formula & symmetry & theory & result & expt. \\
\hline
CuTa2Se5 & Cmcm & r2SCAN+rVV10 & mass per unit volume 7.55 g/cm3; decomposition energy ΔE$_d$ (compound minus competing phases) 55 meV/atom; cohesion energy 5.03 eV atom⁻¹; DOS(E$_F$) 0.47 per eV per atom & - \\
NaTlB2S6 & P1 & r2SCAN+rVV10 & mass per unit volume 3.62 g/cm3; decomposition energy ΔE$_d$ (compound minus competing phases) 14 meV/atom; cohesion energy 4.04 eV atom⁻¹ & - \\
orthorhombic ZnCl$_2$ & - & r2SCAN+D4 & mass per unit volume 3.05 g/cm3; decomposition energy ΔE$_d$ (compound minus competing phases) -745 meV/atom & density = 2.98 g/cm³ (δ, calculated from lattice parameters) \\
Y2RhIn & P4/mmm & DFT (r2SCAN) & mass per unit volume 7.03 g/cm3; cohesion energy 4.76 eV atom⁻¹; DOS(E$_F$) 0.549 per eV per atom & - \\